| crystal | theory | remark | adsorption energy from the free atom, once it has entered or rearranged the surface [eV] |
|---|---|---|---|
| a single Co adatom on Al(111) under 3% of biaxial tension | r2SCAN+rVV10 | this method missed its lab check on metal adatoms; one such structure, met by chance | -4.996 |